a-In–Ga–Zn–O with cation ratio In:Ga:Zn = 4:1:1, O atom (neighbours Zn at 1.98 Å (which has 5 O), In at 2.13 Å (4 O), In at 2.16 Å (6 O), In at 2.22 Å (6 O); 2.96 Å from the defect) at an O vacancy (charge 0; the missing O was bonded to 2 In, 1 Ga and 1 Zn; nearest metals Ga at 1.3 Å, In at 2.0 Å, In at 2.4 Å, Zn at 2.5 Å and In at 3.5 Å) | r2SCAN with half a core hole (remark: such values missed their lab check; a learned potential made the glass) | O K-edge XANES onset shift (same atom, with defect minus without): -0.72 eV | defect-induced shift of the same atom's O K-edge absorption centroid: 0.06 eV
gas-phase reaction BaEt2 → BaHEt + C2H4 | transition-state theory on r2SCAN-D4//PBE0-D3(BJ) (remark: not checked against measurements; the saddle lies below the separated products) | log10 of the first-order rate coefficient at the high-pressure limit, in s⁻¹, at 200 °C: 4.7 | log10 of the first-order rate coefficient at the high-pressure limit, in s⁻¹, at 300 °C: 6.2 | log10 of the first-order rate coefficient at the high-pressure limit, in s⁻¹, at 400 °C: 7.3